amorphous HfO2 on amorphous In3GaZn2O8, Zn atom (bonded to 3 O at 1.82 to 1.93 Å; 3.4 Å from the defect's centre; 1.6 Å into the amorphous In3GaZn2O8 from the interface) at an O vacancy with 2 Al in place of 2 Hf beside it (charge 0; 1.1 Å into the amorphous HfO2 from the interface) in a stack; r2SCAN ΔSCF on HSE06 geometries (remark: atoms' shifts narrowly missed their lab check; one small model of the interface; includes a wider rearrangement of the stack; atoms move off their sites); core-level Zn 2p binding-energy shift (relative to the same atom without the defect): 0.98 eV